Calculated properties

| compound | symmetry | system | method | remark | result | experiment |
|---|---|---|---|---|---|---|
| α-lead(II) oxide | P4/nmm, tetragonal | Cr on the Pb site, substituted fraction x = 1/16 | DD-r²SCANH | - | calculated largest energy gap near the Fermi level 2.237 eV; calculated E$_{gap}$ (HOMO-LUMO) 2.237 eV; total spin magnetic moment of the cell 4 Bohr magnetons | undoped PbO (tetragonal, P4/nmm): band gap = 1.9 eV (indirect) |
| ordered InP$_{0.5}$Sb$_{0.5}$ | Amm2, orthorhombic | - | DFT-HSE06 | - | calculated E$_{gap}$ 0.00 eV | - |
| yttrium nickel borocarbide | I4/mmm, tetragonal | - | DFT (LDA) | - | density of states within about 0.4 eV of the Fermi energy 0.420 states/eV per atom | - |
| Zr$_3$GaO | Cmcm, orthorhombic | - | SevenNet-0 (machine-learned potential) | - | volume per atom 17.1 A^3/atom | - |
| Ti$_5$Ru$_6$As | - | film with its surfaces parallel to the (001) planes, slab thickness of about 13 Å, indexed in the ordered cell, Ti atoms nearest the surface replaced with Mn | DFT-HSE06 | - | density of states within about 0.2 eV of the Fermi energy 0.268 states/eV per atom; spin polarization ratio near the Fermi energy -5.31 %; maximum spin magnetic moment on a single atom 4.366 Bohr magnetons | - |
| ordered Sn$_{0.625}$Ge$_{0.375}$O | Pmm2, orthorhombic | - | DFT-r2SCAN | doubtful: it includes the strain energy of another functional's geometry | ΔH$_f$ -1.31 eV/atom | - |
| Hf$_3$ZrSe$_4$H$_8$ | R3m, rhombohedral | - | r²SCAN0 | doubtful: it includes the strain energy of another functional's geometry | alloy formation enthalpy from the R3m parent compounds HfSeH$_2$ and ZrSeH$_2$ -0.340 meV atom⁻¹ | - |
| Pb7Se4Te3 | Cm | neutral Te interstitial, 42-atom cell | DFT-HSE06 | - | calculated largest energy gap near the Fermi level 0.760 eV; calculated E$_{gap}$ (HOMO-LUMO) 0.760 eV | - |
| Nb$_2$Co$_3$Zn$_2$ | R$\bar{3}$m, rhombohedral | - | DFT-PBEsol | - | volume per atom 13.7 A^3/atom | - |
| TiMnRh$_2$ | P4/mmm, tetragonal | - | DFT (LDA) | doubtful: it includes the strain energy of another functional's geometry | ΔH$_f$ -0.41 eV/atom | - |
| SbBO$_3$ | P$\bar{1}$, triclinic | 2D form, 1-layer | DFT (LDA) | - | calculated minimum direct band gap 3.721 eV | - |
| ordered Si$_{0.5}$Ge$_{0.4}$Sn$_{0.1}$ | Cm, monoclinic | Ga on the Sn site, substituted fraction x = 1/5 | MS2 | - | calculated largest energy gap near the Fermi level 0.480 eV; calculated E$_{gap}$ (HOMO-LUMO) 0.000 eV | - |